First-principles data

crystal  symmetry  system  functional  remark  result
Sn7Ti3O20  Cmmm, no. 65  Al dopant on a Ti site, 2a position with (x, y, z) = (0, 0, 0)  DD-RSH-CAM  further charges may be stable  (0/−) acceptor level above the valence band 1.66 eV; (0/−) acceptor level below the conduction band 3.44 eV
rock-salt ScP  Fm-3m, no. 225  (111) surface, terminated by half a plane of Sc, with P beneath  r²SCAN  -  E_surf 2.12 J/m2
CoMgBO4  Pnma, no. 62  F dopant on an O site, 8d site (0.15, 0.54, 0.28)  r2SCAN with HSE06 band edges  -  zero-phonon energy for hole capture at a centre of charge 0 2.90 eV; Franck-Condon shift dFC for capture of a hole by a center of charge 0 0.96 eV; mean energy of the phonons coupled to hole capture by a centre of charge 0 69 meV; lower limit on the Huang–Rhys factor for hole capture by a center of charge 0 13.8; classical activation barrier to radiationless hole capture at a centre of charge 0 0.99 eV; emission maximum assuming radiative hole capture by a center of charge 0 1.95 eV
InBi2AgS5  Cmc2_1, no. 36  In-on-Bi antisite, Wyckoff site 4a, (x, y, z) = (0, 0.35, 0.28), atomic chemical potentials minimizing the defect formation energy  r2SCAN with HSE06 band edges  further charges may be stable  energy of defect formation with the Fermi level at the gap centre 1.10 eV